Calculated properties

| Compound | Space group | Case | Theory | Result |
|---|---|---|---|---|
| orthorhombic NdNiO3 | - | - | r²SCAN+U | density ρ 7.47 g/cm³; energy above the convex hull of competing phases -40 meV/atom; total density of states (TDOS) at E_F 0.02 per eV per atom |
| KLi6SbO6 | R-3m, no. 166 | - | PBE | density ρ 3.42 g/cm³; crystal binding energy relative to isolated atoms 4.13 eV per atom |
| Fe2CoNi | Pm-3m, no. 221 | - | r²SCAN | density ρ 8.32 g/cm³; energy above the convex hull of competing phases 79 meV/atom; crystal binding energy relative to isolated atoms 4.76 eV per atom; total density of states (TDOS) at E_F 1.06 per eV per atom |
| Cr8As3P | P4mm, no. 99 | - | r²SCAN | density ρ 6.16 g/cm³; energy above the convex hull of competing phases 76 meV/atom; crystal binding energy relative to isolated atoms 3.55 eV per atom; total density of states (TDOS) at E_F 0.53 per eV per atom |
| ZrNiSb | Pnma, no. 62 | - | r²SCAN | density ρ 8.45 g/cm³; energy above the convex hull of competing phases 5 meV/atom; crystal binding energy relative to isolated atoms 4.98 eV per atom; total density of states (TDOS) at E_F 0.48 per eV per atom |
| MnSn2F6 | Pnnm, no. 58 | - | r²SCAN+U | density ρ 4.33 g/cm³; energy above the convex hull of competing phases 18 meV/atom |
| KLiAg2S2 | P2_1/m, no. 11 | - | r²SCAN+rVV10 | density ρ 4.18 g/cm³; crystal binding energy relative to isolated atoms 3.25 eV per atom |
| CoAlSi | Pnma | - | r²SCAN | density ρ 4.82 g/cm³; energy above the convex hull of competing phases 38 meV/atom; crystal binding energy relative to isolated atoms 4.72 eV per atom; total density of states (TDOS) at E_F 0.14 per eV per atom |
| CsPS3 | R3, no. 146 | - | r²SCAN+rVV10 | density ρ 2.70 g/cm³; energy above the convex hull of competing phases 61 meV/atom; crystal binding energy relative to isolated atoms 3.50 eV per atom |
| RbKTiSe3 | Cmcm, no. 63 | - | r²SCAN+rVV10 | density ρ 3.28 g/cm³; energy above the convex hull of competing phases 74 meV/atom; crystal binding energy relative to isolated atoms 3.84 eV per atom |
| LiF3 | I-4m2, no. 119 | ISPIN = 1 | PBE | density ρ 1.73 g/cm³; crystal binding energy relative to isolated atoms 2.69 eV per atom |
| BaMg2Rh2 | I4/mmm | - | r²SCAN | density ρ 5.92 g/cm³; crystal binding energy relative to isolated atoms 3.56 eV per atom; total density of states (TDOS) at E_F 0.31 per eV per atom |
| Ca3U2Cl12 | P-3, no. 147 | - | r²SCAN+rVV10 | density ρ 4.14 g/cm³; energy above the convex hull of competing phases 22 meV/atom; crystal binding energy relative to isolated atoms 4.60 eV per atom |
| RbMgVCl6 | P312, no. 149 | - | r²SCAN+U | density ρ 2.39 g/cm³; energy above the convex hull of competing phases 8 meV/atom |
| RbDyO2 | R-3m | - | r²SCAN | density ρ 6.81 g/cm³; energy above the convex hull of competing phases -115 meV/atom |
| MgCo6B6 | Cmmm, no. 65 | - | r²SCAN | density ρ 6.62 g/cm³; energy above the convex hull of competing phases 38 meV/atom; crystal binding energy relative to isolated atoms 5.40 eV per atom; total density of states (TDOS) at E_F 0.27 per eV per atom |